Simulation summary

Compound, System, Method, Remark, "net energy change of the relaxed slab plus any departed species at rest, relative to the pristine slab and the free projectile [eV]"
bare Cu(111), "one impact of a neutral 75 eV Ar atom, incident along the normal, aimed at a point 0.1 Å from the highest Cu atom, on a line that passes 0.10 Å from Cu at the top and 1.36 Å from Cu 2.1 Å below the top, slab at 0 K", RPBE on r2SCAN geometries, "not checked against measurements; the pseudopotentials make the closest collision's repulsion too high; a longer run might end differently; one trajectory, not a mean", 1.10
Cl-terminated Si(100)-(2×1) (one Cl per dimer atom), "one impact of a neutral 15 eV Ar atom, incident along the normal, aimed at a point 0.1 Å from the middle of the widest gap between the top atoms, on a line that passes 1.90 Å from Si 1.2 Å below the top and 0.15 Å from Si 2.5 Å below the top, slab at 0 K", r2SCAN+rVV10 on r2SCAN geometries, "not checked against measurements; one trajectory, not a mean", 5.20
fluorinated m-HfO2(-111) slab with F coverage of 18.3 nm⁻², "one impact of a neutral 35 eV Ar atom, incident along the normal, aimed at a point 0.1 Å from the middle of the widest gap between the top atoms, on a line that passes 1.73 Å from F 1.0 Å above the top and 1.85 Å from F 0.3 Å above the top, slab at 0 K", RPBE on r2SCAN geometries, "not checked against measurements; one trajectory, not a mean; too near zero to tell its sign", -0.09